Calculated properties

Formula, Case, Method, Remark, "H binding energy (positive if bound) relative to interstitial H 7.3 Å into GaAs, Fermi level at the GaAs VBM [eV]"
regular As-As bond with an added H atom near the Al2O3/As-terminated GaAs(001) interface, "1.0 Å inside the GaAs from interface 1, where its top As-terminated (001) surface meets Al2O3", r2SCAN meta-GGA, one site in one model; includes a wider rearrangement of the stack; not checked against measurements, 0.33